amorphous In-Ga mixed oxide with a molar In-to-Ga ratio of 1:2, O atom (bonded to 3 In and 1 Ga; 3.71 Å from the defect) at interstitial H (charge -1; as a hydroxyl; nearest metals Ga at 2.3 Å, Ga at 2.5 Å, In at 2.5 Å, Ga at 2.9 Å and In at 3.0 Å) | r2SCAN (remark: such values missed their lab check; a learned potential made the glass; metals trap two of the electrons, and in HSE06 such forms are almost never as stable as charge +1; includes a lasting rearrangement of the glass) | ¹⁷O C_Q -1.55 MHz | electric-field-gradient (EFG) asymmetry η 0.65
amorphous 5:1:6 indium-gallium-zinc oxide, O atom (neighbours Zn at 1.96 Å (which has 5 O), Zn at 1.98 Å (3 O), Zn at 1.99 Å (5 O), Zn at 2.30 Å (5 O), Zn at 2.44 Å (5 O); 3.79 Å from the defect) at an O vacancy holding one H (charge -1; as H on metal; the missing O was bonded to 2 In and 2 Zn; nearest metals Zn at 2.0 Å, In at 2.0 Å, Zn at 2.2 Å, In at 2.4 Å and Zn at 3.1 Å) | HSE06 on r2SCAN geometries (remark: such values missed their lab check; a learned potential made the glass; it may ionize in a larger cell; metals trap two of the electrons, and in HSE06 such forms are almost never as stable as charge +1) | ¹⁷O C_Q -1.86 MHz | electric-field-gradient (EFG) asymmetry η 0.60